DFT results

| formula | symmetry | theory | enthalpy of formation [eV/atom] |
|---|---|---|---|
| Ru2Co4PtGe2Si2 | P3m1 | MACE-MPA-0 (machine-learned potential) | -0.2 |